PBEsol run on BaSc2Y [P4/mmm] (remark: without LO-TO splitting) finished: maximum zone-center phonon frequency (no LO-TO splitting) = 171 cm^-1
PBEsol run on Mo4ScTi [F-43m] finished: atomic volume = 17.0 Å³/atom
BEEF-vdW run on Ca2Hf2O7Sr [I4/mmm] finished: calculated direct band gap = 4.043 eV
PBEsol run on AsBe2Na2Sb [P-6m2], 1/1 superlattice (remark: doubtful) finished: static dielectric constant ε0 = 13.9
HSE06 run on Cd3PbSeTe3 [R3m] finished: calculated energy band gap = 1.35 eV
PBEsol run on As3B2In4Sb3 [P3m1] finished: elastic stiffness coefficient c33 = 121.7 GPa, elastic stiffness coefficient c44 = 19.40 GPa, Poisson's ratio (Voigt–Reuss–Hill average) = 0.379, empirical-model Hv = 2.135 GPa, longitudinal wave velocity of the polycrystalline aggregate = 3.573 km/s, transverse elastic wave velocity in the polycrystal = 1.578 km/s
r2SCAN run on Hg3SeTe2 [C2] finished: atomic volume = 31.4 Å³/atom
PBEsol run on SnTi2V [Ama2] finished: atomic volume = 16.4 Å³/atom